Simulation summary

Compound & Space group & Method & Result \\
\hline
monoclinic Sr$_2$LuWO$_6$ & #12 & HSE06 & calculated E$_g$^dir 1.29 eV \\
trigonal SrIr$_2$As$_2$ & #154 & HSE06 & calculated E$_g$^dir 0.51 eV; calculated fundamental gap including spin–orbit effects 0.36 eV; calculated lowest direct bandgap including spin-orbit interaction 0.41 eV \\